DFT results

compound	symmetry	case	theory	remark	surface formation energy [J/m²]
Sr2Ag	C2/m	(001) surface, 15.0 Å film	HSE	doubtful: it includes the strain energy of another functional's geometry	0.44
rhombohedral ordered ScP0.5As0.5	#166	(11-20) surface plane, 5.6 Å slab	r2SCAN+D3(BJ)+SOC	doubtful: it includes the strain energy of another functional's geometry	1.90
tetragonal Mg3Sc4Ru	#123	(110) surface plane, 9.1 Å slab	HSE	doubtful: it includes the strain energy of another functional's geometry	1.34
InSnI3	R-3	(0001) surface, 7.8 Å film	LDA	doubtful: it includes the strain energy of another functional's geometry	0.14
hexagonal TiIrGe	#187	(11-20) surface plane, 4.2 Å slab	r²SCAN	-	1.91
trigonal MnFeCoNi	#156	(11-20) surface plane, 3.7 Å slab	MEAM (force field)	-	1.98
tetragonal Ba2MgS2I2	#139	(100) surface plane, 7.4 Å slab	GGA-PBEsol	-	0.48
rhombohedral tungsten diboride	#166	(11-20) surface plane, 7.5 Å slab	r2SCAN+SOC	doubtful: it includes the strain energy of another functional's geometry	3.04
cubic MgYPt2	#225	(110) surface plane, 9.4 Å slab	HSE	doubtful: it includes the strain energy of another functional's geometry	1.03
rhombohedral Ba4N2HBr	#166	(11-20) surface plane, 8.0 Å slab	LDA	doubtful: it includes the strain energy of another functional's geometry	0.63
CaPdZnGa	R3m	(11-20) surface, 4.3 Å film	GGA-PBEsol	-	1.03
monoclinic Cs2BaI4	#12	(100) surface plane, 13.4 Å slab	PET-MAD-S 1.6 (machine-learned potential)	-	0.11